Formula, Space group, Case, Functional, Remark, Electron band mass [m_e], measured
C4H7I2NS2, Cc, -, GGA-PBEsol, doubtful, 7.27, -
CaPb3Ge2O8, C2, -1% uniaxial strain along [010], HSE06, -, 1.22, -
NaLiGeTeO₆, "R3, no. 146", (0001)-plane biaxial strain: +2%, HSE06, -, 0.46, -
rhombohedral bismuth ferrite, "R3c, no. 161", shear strain of +3.6% between the [1-100] and [11-20] directions, HSE06, -, 2.07, -
GeSi₁₃, "Cm, no. 8", -1.6% axial strain in the [010] direction, r²SCAN, -, 0.26, -
Li₂CaPbCl₆, "R3, no. 146", -, r²SCAN, -, 1.10, -
CaC4O4, I41/amd, +1.6% uniaxial strain along [100], r²SCAN, -, 2.12, -
lanthanum yttrium oxide (LaYO₃), "P-6m2, no. 187", (0001)-plane biaxial strain: -1.6%, HSE06, -, 0.52, -
C6H5NS3, P21/m, at 1 GPa, rVV10, -, 1.46, -
SrHgGeSe4, Ama2, -, r²SCAN+D3(BJ), -, 0.46, -
Sn₂Nb₂O₇, "C2/m, no. 12", -, HLE17, doubtful, 1.20, -
InAl₅P₂As₄, "P3m1, no. 156", (0001)-plane biaxial strain: -0.5%, GGA-PBEsol, -, 0.34, -
Ca2CN2H2, P-3m1, -, AM05, -, 0.78, -
Rb₂LiPF₆, "Fm-3m, no. 225", -, r²SCAN, doubtful, 1.49, -
K₃Ag₂AuAs₂, "C2/m, no. 12", "ε_biax = +2.4% in the (001) plane, all other strains zero", r²SCAN, -, 0.32, -
NiAs-type barium oxide, -, -, HSE06, -, 0.55, "BaO (phase not stated): electron mass = 0.86 m_e (500 to 700 K, polaron, Hall mobility)"
BeMg₃S₄, "I-42m, no. 121", -, vdW-DF2, -, 0.27, -
CsCuF6, R-3, -, r²SCAN, doubtful, 3.80, -
α-WSnO₄, -, shear strain of +4.5% between the [001] and [100] directions, GGA-PBEsol, -, 1.11, -
C₁₄H₈N₂, "P2₁, no. 4", under an applied pressure of 3 GPa, LDA, doubtful: this method may have relaxed the cell to another structure than the given one, 2.07, -
HfZr₃S₃Se₅, "Cm, no. 8", -, EV93, doubtful, 0.59, -
Li₁₄P₂N₆O₃, "P-3, no. 147", -, GGA-PBEsol, -, 0.65, -
BaCa3Mg4Bi4H4, I4mm, -, vdW-DF2, -, 0.33, -
Rb₂MgCdF₆, "Fm-3m, no. 225", "ε_biax = +2% in the (001) plane, all other strains zero", r²SCAN, -, 0.55, -